We ran r²SCAN on TaN (space group Fm-3m) (in tension along [100], other stresses relaxed) (remark: in r2SCAN the structure is unstable, or nearly so, even before it's strained) and found that its bond distance r_Ta–N (bond with the largest elongation, ε_tensile = 11.6%) is 2.453 Å, its bond distance r_Ta–N (bond with the largest elongation, ε_tensile = 12.5%) is 2.473 Å, its bond distance r_Ta–N (bond with the largest elongation, ε_tensile = 13.8%) is 2.500 Å and its bond distance r_Ta–N (bond with the largest elongation, ε_tensile = 15%) is 2.528 Å.